Simulation summary

| Crystal | Symmetry | System | Theory | Remark | Result |
|---|---|---|---|---|---|
| IrAl6Si2 | P31m | neutral Ir-on-Al antisite (4-fold site), 27-atom cell, from the pure elements | rev-vdW-DF2 | doubtful: it includes the strain energy of another functional's geometry | formation enthalpy -0.5 eV |
| FeSO4F | C2/c, #15 | substitutional Ti on the Fe site (TiFe), 1 of 4 replaced | r2SCAN | not the ground state; doubtful | substitutional energy -4.9 eV |
| RhRuHf4 | P4/mmm, #123 | - | PBEsol | - | mean density of states in a window of roughly ±0.4 eV centred on EF 0.884 states/eV per atom |
| Fe2Nb2Y | I4/mmm, #139 | neutral vacancy on the Fe sublattice (VFe), 25 atoms per supercell | PBEsol+DMFT | - | maximum long-time d-shell magnetic moment in the paramagnetic phase 2.303 μB; maximum short-time (τ = 0) d-shell moment 2.650 μB |
| MgPtIn4 | I4/mcm | (100) surface, 6.9 Å film | r2SCAN | doubtful: it includes the strain energy of another functional's geometry | surface energy γ 0.7 J/m^2 |
| Ru2WV3 | - | slab cut parallel to the (010) plane, ~13 Å slab cut parallel to {110} of the cubic parent structure, with Co occupying the outermost Ru sites | PBEsol | - | average nearest-neighbor distance ⟨dNN⟩ 2.492 Å; thickness d from the bottommost to the topmost atom 10.48 Å; nearest-neighbour distance from a substitution site to the rest of the slab 2.300 Å |
| tetragonal CuSrO2 | - | substitutional Ba on the Sr site (BaSr), 1 of 8 replaced | PBEsol | - | substitutional energy 0.6 eV |
| NiPt2PdGe2 | P3m1, #156 | - | r2SCAN | - | volume 15 Å3/atom |